First-principles data

compound & case & theory & remark & result \\
\hline
O on N's site with added H near the interface of Al2O3 on Al0.25Ga0.75N(0001) & 3.6 Å into the Al0.25Ga0.75N from interface 1, the Ga face, (0001), of Al0.25Ga0.75N against Al2O3 & HISS & one site in one model; the passivant doesn't stay bonded at the defect; not checked against measurements & binding energy with respect to atomic H (positive = exothermic binding), q = +1 → +1 -0.74 eV \\
C on Si's site with added H near the interface of nitrided SiO2 on the polar faces of 4H-SiC & 0.7 Å into the 4H-SiC from interface 1, the Si face, (0001), of 4H-SiC against nitrided SiO2 & HISS & one site in one model; the passivant doesn't stay bonded at the defect; its depth differs with its charge; not checked against measurements & binding energy with respect to atomic H (positive = exothermic binding), q = +2 → +2 3.84 eV \\
carbon substituting for oxygen together with added hydrogen near the amorphous HfO2/amorphous InGa3Zn2O8 interface & 6.8 Å into the amorphous InGa3Zn2O8 from interface 2 & HSE06 & one site in one model; the defect moves or rebonds away from this site; an unsure charge correction; includes a wider rearrangement of the stack; not checked against measurements & dissociation energy for release of a free H atom, EF = E_CBM of a-InGa3Zn2O8 2.85 eV \\
nitrogen substituting for oxygen together with added hydrogen near the amorphous SiO2/amorphous InGaZnO4 interface & 1.1 Å into the amorphous InGaZnO4 from interface 2 & HISS & one site in one model; includes a wider rearrangement of the stack; an unsure charge correction; the passivant doesn't stay bonded at the defect; its depth differs with its charge; not checked against measurements & binding energy with respect to atomic H (positive = exothermic binding), q = +5 → +5 3.21 eV \\
nitrogen substituting for oxygen together with added hydrogen near the amorphous Al2O3/amorphous InGaZn4O7 interface & 6.4 Å into the amorphous InGaZn4O7 from interface 1 & HISS & one site in one model; a nearby site is lower; a lower state of another sort isn't counted; includes a wider rearrangement of the stack; not checked against measurements & binding energy with respect to atomic H (positive = exothermic binding), q = +5 → +5 4.05 eV; binding energy Eb referenced to an isolated H atom, positive for a bound state, for the Fermi level at the middle of the amorphous InGaZn4O7 band gap 4.05 eV \\
regular As-As bond with an added H atom near the Al2O3/As-terminated GaAs(001) interface & 1.0 Å into the GaAs from interface 1, the upper As-terminated (001) face of GaAs against Al2O3 & r²SCAN & one site in one model; not checked against measurements & binding energy with respect to atomic H (positive = exothermic binding), q = 0 → 0 1.72 eV; binding energy with respect to atomic H (positive = exothermic binding), q = -1 → -1 2.90 eV; BE w.r.t. free H atom (positive = bound, midgap EF in GaAs) 2.11 eV; Eb vs. free H atom (EF = Ec of GaAs, > 0 if bound) 2.54 eV \\
Fe on Ga's site with added H near the interface of Al2O3 on GaN(0001) & 3.4 Å into the GaN from interface 1, the Ga face, (0001), of GaN against Al2O3 & HISS & one site in one model; not checked against measurements & binding energy with respect to atomic H (positive = exothermic binding), q = 0 → 0 2.13 eV; BE w.r.t. free H atom (positive = bound, midgap EF in GaN) 2.13 eV; Eb vs. free H atom (EF = Ec of GaN, > 0 if bound) 0.82 eV \\
Fe on Ga's site with added H near the interface of Si3N4 on the polar faces of GaN & 3.2 Å into the GaN from interface 1, the Ga face, (0001), of GaN against Si3N4 & HISS & one site in one model; not checked against measurements & hydrogen binding energy referenced to the free atom (Fermi energy at the GaN valence-band maximum, positive if favourable) 4.08 eV \\
N dangling bond (two Si back-bonds) carrying added H in the interface region of Si3N4 on polar Al0.25Ga0.75N & 3.3 Å into the amorphous Si3N4 from interface 1, the metal face, (0001), of Al0.25Ga0.75N against Si3N4 & HSE06 & one site in one model; a lower structure may be missing; not checked against measurements & binding energy with respect to atomic H (positive = exothermic binding), q = 0 → 0 4.79 eV; hydrogen binding energy referenced to the free atom (Fermi energy at the Al0.25Ga0.75N valence-band maximum, positive if favourable) 4.50 eV \\
N vacancy with added H near the SiO2/GaN(1-100) interface & 0.5 Å into the GaN from interface 1 & HSE06 & one site in one model; the passivant doesn't stay bonded at the defect; not checked against measurements & binding energy with respect to atomic H (positive = exothermic binding), q = -1 → -1 2.18 eV \\
V_O + H near the interface of a-ZrO2 on a-Al2O3 & 1.8 Å into the amorphous ZrO2 from interface 1 & r²SCAN & one site in one model; a lower structure may be missing; the passivant doesn't stay bonded at the defect; its depth differs with its charge; not checked against measurements & binding energy with respect to atomic H (positive = exothermic binding), q = +2 → +2 0.62 eV; energy required to remove the H atom to a free atom, with the Fermi level at the VBM of amorphous ZrO2 4.06 eV; binding energy Eb referenced to an isolated H atom, positive for a bound state, for the Fermi level at the middle of the amorphous ZrO2 band gap 2.06 eV \\
As vacancy with added H near the interface of Al2O3 on InAs(001) terminated by In & 2.0 Å into the InAs from interface 1, the upper cation-terminated (001) face of InAs against Al2O3 & r²SCAN & one site in one model; a nearby site is lower; a lower state of another sort isn't counted; includes a wider rearrangement of the stack; the defect moves or rebonds away from this site; its depth differs with its charge; not checked against measurements & binding energy with respect to atomic H (positive = exothermic binding), q = +1 → +1 1.24 eV; hydrogen binding energy referenced to the free atom (Fermi energy at the InAs valence-band maximum, positive if favourable) 1.78 eV; BE w.r.t. free H atom (positive = bound, midgap EF in InAs) 1.78 eV; Eb vs. free H atom (EF = Ec of InAs, > 0 if bound) 1.78 eV \\
S on Si's site with added H near the interface of SiO2 on Si(001) & 4.0 Å into the Si from interface 1 & HSE06 & one site in one model; not checked against measurements & binding energy with respect to atomic H (positive = exothermic binding), q = +1 → +1 2.90 eV; binding energy with respect to atomic H (positive = exothermic binding), q = 0 → 0 2.65 eV; H detachment energy to a free atom (electron chemical potential at the Si valence band top, positive if bound) 2.74 eV; binding energy referenced to a single H atom in vacuum (Fermi level midway between the Si VBM and CBM, positive for exothermic binding) 2.90 eV; dissociation energy to release a free H atom with the Fermi level at the CBM of Si (positive if bound) 2.68 eV \\
an O vacancy with added H near the interface of monoclinic HfO2(001) on amorphous SiO2 & 0.7 Å into the monoclinic HfO2 from interface 1 & r²SCAN & one site in one model; not checked against measurements & binding energy with respect to atomic H (positive = exothermic binding), q = +1 → +1 3.77 eV \\
magnesium substituting for gallium together with added hydrogen near the amorphous HfO2/amorphous InGaZnO4 interface & 3.1 Å into the amorphous InGaZnO4 from interface 1 & HISS & one site in one model; not checked against measurements & binding energy with respect to atomic H (positive = exothermic binding), q = +1 → +1 3.34 eV; binding energy with respect to atomic H (positive = exothermic binding), q = 0 → 0 5.15 eV \\
V_O + H near the interface of a-Al2O3 on a-InGaZnO4 & 0.4 Å into the amorphous Al2O3 from interface 2 & r²SCAN & one site in one model; the defect moves or rebonds away from this site; an unsure charge correction; a lower structure may be missing; the passivant doesn't stay bonded at the defect; its depth differs with its charge; not checked against measurements & energy required to remove the H atom to a free atom, with the Fermi level at the VBM of amorphous InGaZnO4 4.61 eV; binding energy Eb referenced to an isolated H atom, positive for a bound state, for the Fermi level at the middle of the amorphous InGaZnO4 band gap 3.86 eV; dissociation energy for release of a free H atom, EF = E_CBM of a-InGaZnO4 3.10 eV \\
C on O's site with added H near the interface of amorphous Al2O3 on β-Ga2O3(-201) & 3.4 Å into the β-Ga2O3 from interface 1 & HISS & one site in one model; includes a wider rearrangement of the stack; an unsure charge correction; not checked against measurements & binding energy with respect to atomic H (positive = exothermic binding), q = +3 → +3 3.09 eV \\
nitrogen substituting for oxygen together with added hydrogen near the amorphous HfO2/amorphous In2O3 interface & 0.6 Å into the amorphous In2O3 from interface 1 & r²SCAN & one site in one model; includes a wider rearrangement of the stack; a lower state of another sort isn't counted; the passivant doesn't stay bonded at the defect; an unsure charge correction; its depth differs with its charge; not checked against measurements & binding energy with respect to atomic H (positive = exothermic binding), q = +5 → +5 3.09 eV; energy required to remove the H atom to a free atom, with the Fermi level at the VBM of amorphous In2O3 4.70 eV; binding energy Eb referenced to an isolated H atom, positive for a bound state, for the Fermi level at the middle of the amorphous In2O3 band gap 4.14 eV; dissociation energy for release of a free H atom, EF = E_CBM of a-In2O3 3.58 eV \\
an S vacancy with added H near the interface of amorphous HfO2 on monolayer MoS2 & 1.5 Å into the monolayer MoS2 from interface 1 & HSE06+D3(BJ) & one site in one model; the passivant doesn't stay bonded at the defect; a broken-symmetry spin state; its depth differs with its charge; not checked against measurements & binding energy with respect to atomic H (positive = exothermic binding), q = 0 → 0 3.66 eV \\
O vacancy with added H near the interface of orthorhombic Hf0.5Zr0.5O2(100) on amorphous SiO2 & 0.7 Å into the orthorhombic Hf0.5Zr0.5O2 from interface 1 & HSE06 & one site in one model; the defect moves or rebonds away from this site; the passivant doesn't stay bonded at the defect; includes a wider rearrangement of the stack; its depth differs with its charge; not checked against measurements & binding energy (positive if bound) relative to a free H atom (Fermi level at mid-gap of orthorhombic Hf0.5Zr0.5O2) 2.87 eV \\
S on Si's site with added H near the interface of pseudomorphic Si0.75Ge0.25 on Si(001) & 3.3 Å into the Si0.75Ge0.25 from interface 1 & HISS & one site in one model; not checked against measurements & binding energy with respect to atomic H (positive = exothermic binding), q = +1 → +1 2.65 eV; hydrogen binding energy referenced to the free atom (Fermi energy at the Si0.75Ge0.25 valence-band maximum, positive if favourable) 2.30 eV; BE w.r.t. free H atom (positive = bound, midgap EF in Si0.75Ge0.25) 2.65 eV; Eb vs. free H atom (EF = Ec of Si0.75Ge0.25, > 0 if bound) 2.50 eV \\
Au on Si's site with added H near the interface of SiO2 on Si0.75Ge0.25(001) strained to Si & 3.6 Å into the Si0.75Ge0.25 from interface 1 & HISS & one site in one model; not checked against measurements & Eb vs. free H atom (EF = Ec of Si0.75Ge0.25, > 0 if bound) 2.02 eV \\
O dangling bond (back-bonded to two Al atoms) with added H near the amorphous Al2O3/monolayer WSe2 interface & 1.3 Å into the amorphous Al2O3 from interface 1 & r²SCAN+rVV10 & one site in one model; a lower structure may be missing; not checked against measurements & E_bind (free H atom reference, >0 = bound), EF = E_VBM of single-layer WSe2 3.86 eV; ΔEb (positive if bound) vs. a free H atom, EF = (E_VBM + E_CBM)/2 of monolayer WSe2 3.16 eV; energy to remove the bound H as a free atom, with EF at the CBM of monolayer WSe2 2.45 eV \\
O vacancy with added H near the interface of orthorhombic Hf0.5Zr0.5O2(100) on amorphous Al2O3 & 0.0 Å into the amorphous Al2O3 from interface 1 & HISS & one site in one model; a lower structure may be missing; the passivant doesn't stay bonded at the defect; its depth differs with its charge; not checked against measurements & binding energy with respect to atomic H (positive = exothermic binding), q = +2 → +2 1.20 eV; binding energy (positive if bound) relative to a free H atom (Fermi level at the VBM of orthorhombic Hf0.5Zr0.5O2) 6.47 eV; binding energy (positive if bound) relative to a free H atom (Fermi level at mid-gap of orthorhombic Hf0.5Zr0.5O2) 3.25 eV \\